Compound & Symmetry & Case & Theory & Surface formation energy [J/m2] \\
\hline
chalcopyrite BeGeN2 & - & (110)-oriented surface & r2SCAN meta-GGA & 2.32 \\
BaCu2Zn3 & P6/mmm, No. 191 & (11-20)-oriented surface & r2SCAN+rVV10 & 0.94 \\
CaTi2SnO6 & Pmc21, No. 26 & (011)-oriented surface & r2SCAN meta-GGA & 0.82 \\
SrCu4Sn2 & I4/mcm, No. 140 & (110)-oriented surface & r2SCAN meta-GGA & 0.95 \\
GdBiCr2O8 & I-4m2, No. 119 & (110)-oriented surface & r2SCAN+rVV10 & 0.70 \\
Zr5InBi3 & P63/mcm, No. 193 & (11-20)-oriented surface & r2SCAN meta-GGA & 1.09 \\
Fe7Co4Ga & P4/mmm, No. 123 & (201)-oriented surface & r2SCAN meta-GGA & 2.69 \\
Er2Os2Al & Immm & (001) surface & r2SCAN meta-GGA & 1.34 \\